DFT results

Compound, Space group, System, Method, Remark, Result
CuZnP2O7, "C2, No. 5", "point defect N_O (site 1 of 4), 1/28 substitution", hybrid DFT (HSE06), doubtful, calculated widest gap in the density of states around EF 2.030 eV
L12 VRh3, -, "point defect Hf_V, 1/8 substitution", DFT (r2SCAN), -, average DOS within approximately ±0.4 eV of the Fermi level 0.674 states/eV per atom
Li2SiO3, "Cmc21, No. 36", "point defect B_Si, 1/6 substitution", DFT (r2SCAN), -, cell length a 9.228 angstrom; lattice constant b 5.356 angstrom; unit cell dimension c 4.609 angstrom; avg. dopant–NN distance (4 neighbors) 1.479 angstrom; relative change in mean atomic volume -2.316 %
(101) Y5PdIn4 surface, "P4/mmm, No. 123", 10.3 Å thick film, hybrid DFT (HSE06), -, work function Φ 3.51 eV
Zn6SeTe5, Cm, "neutral Zn vacancy (site 3 of 6), 36-atom cell, from the pure elements", hybrid DFT (HSE06), doubtful: it includes the strain energy of another functional's geometry, formation energy E_f 3.30 eV
InAl2Ga2Sb5, "Imm2, No. 44", -, hybrid DFT (HSE06), -, me* 0.06 m₀
(010) TiMoTaC3 surface, "C2/m, No. 12", 13.9 Å thick film, MS-PBEl, -, average DOS within approximately ±0.2 eV of the Fermi level 0.479 states/eV per atom
TiTaO4, "Cmm2, No. 35", -, BEEF-vdW, -, average DOS within approximately ±0.4 eV of the Fermi level 0.374 states/eV per atom; spin polarization around the Fermi energy 60.21 %; largest local spin magnetic moment μ_spin 0.827 μB
CaMg6Zn6, "P6/mmm, No. 191", -, DFT-PBEsol, -, min. optical phonon freq. at Γ (imag. as negative) 54.04 cm⁻¹
TaMnNi6, P4/mmm, -, MACE-MPA-0 (machine-learned potential), -, atomic volume 12.0 Å3/atom
(010) Fe2Pt3Al surface, "Cmmm, No. 65", 17.5 Å thick film, DFT (r2SCAN), doubtful: it includes the strain energy of another functional's geometry, surface formation energy 1.96 J/m²
In3AlAs4, "I-42m, No. 121", "point defect S_As, 1/16 substitution", DFT (r2SCAN), -, calculated widest gap in the density of states around EF 0.551 eV; calculated energy of the lowest unoccupied state relative to the highest occupied state 0.000 eV